According to r²SCAN on HSE06 geometries, an In-for-Hf substitution adjacent to a H interstitial defect (In_{Hf}–Hᵢ) in monoclinic HfO₂ (charge -1, spin 1/2, about C1 symmetry, nucleus: Hf with 7 O at 2.10 to 2.24 Å and 1 H at 2.38 Å, with the most spin) (remark: hardly checked against measurements for such a metal; this charge is never the stable one; the orbital term is left out, and may be large; the isotropic part lacks core polarization) has an isotropic ¹⁷⁷Hf hyperfine coupling a of -16.4 MHz and an axial ¹⁷⁷Hf hyperfine coupling b (A∥ = a + 2b) of 5.49 MHz.
According to HSE06-D3(BJ)//r²SCAN+rVV10 with a ωB97M-V cluster correction, the reaction O-In(NMe2)2* + NH3 → O-In(NH2)(NMe2)* + HNMe2 (co-reactant's ligand exchange; following O-H* + In(NMe2)3 → O-In(NMe2)2* + HNMe2; the grafted In is bonded to one O and one OH of the surface) on low-cristobalite SiO₂(101) carrying 4.9 single (Q³) SiOH groups per 100 Å² (in-plane supercell area of 1.63 nm²) (remark: r2SCAN+rVV10 missed its lab check on barriers; a barrierless path may exist; a higher saddle may lie on the way; a lower path may exist; the saddle covers only a later part of the step; the saddle covers only part of the step; the starting surface has a lower form) has a reverse barrier (from the adsorbed products) of 0.15 eV.